Compound  Space group  Theory  Calculated bandgap energy [eV]
trigonal Tl5O2  P-3m1  vdW-DF3-opt2  0.0
monoclinic HgZn3Ge2S8  C2  an optimally tuned hybrid with spin-orbit coupling  3.6
rhombohedral Li2Mg2O3  R-3m  HSE06  6.7
Rb3Au3Sb2  R-3m  HSE06  1.6
tetragonal CsNaTe  P4/nmm  G0W0 with spin-orbit coupling  3.6
rhombohedral LuAuO2  R-3m  HSE06  3.5
cubic CaRh2Sn  Fm-3m  PBE  0.0
tetragonal NaZnP  P4/nmm  DD-r2SCANH with spin-orbit coupling  1.9